According to r2SCAN+rVV10, Al11Rb3O18 (P-3m1, No. 164) has a modulus of rigidity (G) of 52 GPa and a Young's modulus of 136 GPa.